Computed values

Within r2SCANh, Au$_2$Cu$_2$Rb$_3$KCl$_4$Br$_8$ (P$\bar{4}$m2, tetragonal) (remark: doubtful: it includes the strain energy of another functional's geometry) is found to have a ΔH$_{mix}$ relative to Rb$_2$CuAuCl$_2$Br$_4$ (I4/mmm) and K$_2$CuAuCl$_2$Br$_4$ (I4/mmm) of 0.416 meV/atom.